Simulation summary

With PET-OMAD-S (machine-learned potential), we obtain for Zr2Zn2GaSn (P-6m2) an incompressibility of 107 GPa.